Within mBEEF, PdNiP [P4/nmm] is found to have a N(E) within ~0.2 eV of EF of 0.641 states/eV per atom.

A (001) slab of V2WSi6 (vanadium tungsten silicide) [C222, orthorhombic] (6.4 Å film) was studied in DFT-r2SCAN, where its N(E) within ~0.2 eV of EF equals 0.870 states/eV per atom.

Within DFT-PBEsol, a (100) slab of Co7Cu intermetallic [Imm2, orthorhombic] (4.9 Å film) is found to have a N(E) within ~0.2 eV of EF of 1.157 states/eV per atom, a spin polarization around the Fermi energy of -73.61 % and a max. atomic spin moment ms of 1.906 Bohr magnetons.

Within DFT (LDA), the (110) surface of MoNi2Zn [P4/mmm] (9.3 Å film) is found to have a N(E) within ~0.2 eV of EF of 0.777 states/eV per atom.

Within AM05, a (100) slab of PtZn3 intermetallic [I4/mmm, tetragonal] (5.7 Å film) (remark: doubtful) is found to have a N(E) within ~0.2 eV of EF of 0.263 states/eV per atom.

Within DFT-HSE06, a (10-10) slab of LiYbCu2P2 (lithium ytterbium copper phosphide) [P-3m1, trigonal] (13.6 Å film) is found to have a N(E) within ~0.2 eV of EF of 0.344 states/eV per atom.

Ba5Zn4Ga intermetallic [P4/mmm, tetragonal] was studied in DFT-PBEsol, where its N(E) within ~0.2 eV of EF equals 0.705 states/eV per atom, its G_Hill equals 17.73 GPa, its E_Hill equals 43.15 GPa, its elastic stiffness coefficient c11 equals 42.46 GPa, its elastic stiffness coefficient c12 equals 17.44 GPa and its elastic stiffness coefficient c13 equals 16.11 GPa.

Within DFT-r2SCAN, a (110) slab of Hf5MnRh4 intermetallic [P4/mmm, tetragonal] (4.5 Å film) is found to have a N(E) within ~0.2 eV of EF of 0.690 states/eV per atom, a spin polarization around the Fermi energy of -10.72 % and a max. atomic spin moment ms of 3.484 Bohr magnetons.

A (110) slab of MoRu2Al intermetallic [P4/mmm, tetragonal] (4.2 Å film) was studied in DFT-r2SCAN, where its N(E) within ~0.2 eV of EF equals 0.718 states/eV per atom.

A (110) slab of MgPtNiAl intermetallic [F-43m, cubic] (17.0 Å film) was studied in DFT-r2SCAN, where its N(E) within ~0.2 eV of EF equals 0.501 states/eV per atom.

A (100) slab of BaPdInSn2 intermetallic [I4mm, tetragonal] (4.8 Å film) was studied in r²SCAN+SOC (remark: doubtful), where its N(E) within ~0.2 eV of EF equals 0.467 states/eV per atom.

Sc3Pt2Ag3 intermetallic [P-62m, hexagonal] was studied in DFT-HSE06, where its N(E) within ~0.2 eV of EF equals 0.558 states/eV per atom.

Within r²SCAN+rVV10, a (100) slab of Ni5Al3 intermetallic [Pbam, orthorhombic] (4.9 Å film) is found to have a N(E) within ~0.2 eV of EF of 0.776 states/eV per atom.

Within DFT-r2SCAN, the (110) surface of CrZn4 [I4/m] (8.4 Å film) is found to have a N(E) within ~0.2 eV of EF of 0.329 states/eV per atom and a max. atomic spin moment ms of 3.624 Bohr magnetons.

The (110) surface of Zr2AuAg [P4/mmm] (6.5 Å film) was studied in DFT-HSE06, where its N(E) within ~0.2 eV of EF equals 0.763 states/eV per atom.

The (100) surface of MoAl [P4/nmm] (4.8 Å film) was studied in vdW-DF-cx, where its N(E) within ~0.2 eV of EF equals 0.851 states/eV per atom.